- conversion of adsorbed Ru(CH2CHCH2) and adsorbed oxygen into adsorbed Ru(CH2CHCH) and adsorbed OH on Ru(0001): harmonic transition-state theory on optB88-vdW//rev-vdW-DF2 (remark: the same calculation in rev-vdW-DF2 missed its lab check on barriers) log10 of the forward rate constant in s⁻¹ (200 °C, per site at unit coverages) -4.0, log10 of the forward rate constant in s⁻¹ (300 °C, per site at unit coverages) -1.2, log10 of the forward rate constant in s⁻¹ (400 °C, per site at unit coverages) 0.8, log10 of the backward rate constant in s⁻¹ (300 °C, per site at unit coverages) 4.4
- surface step H2* + Br* → HBr* + H* on an Mo(110) slab carrying 3.6 preadsorbed Br atoms per nm², in-plane cell area 1.12 nm²: harmonic transition-state theory on r²SCAN+rVV10//rev-vdW-DF2 (remark: the same calculation in rev-vdW-DF2 missed its lab check on clean surfaces' barriers; no saddle was found on the path) log10 of the forward rate constant in s⁻¹ (200 °C, per site at unit coverages) -7.4, log10 of the forward rate constant in s⁻¹ (300 °C, per site at unit coverages) -3.7, log10 of the forward rate constant in s⁻¹ (400 °C, per site at unit coverages) -1.1, log10 of the backward rate constant in s⁻¹ (300 °C, per site at unit coverages) 8.2